Computed values

formula	space group	functional	refractive index at 589 nm in a direction 30° from the a axis	principal refractive index at 589 nm (22° from b)	refractive index (589 nm, 46° from c)
C10H23NOZn	P-1	r2SCAN+rVV10 shifted to the HSE06 gap	1.60	1.61	1.62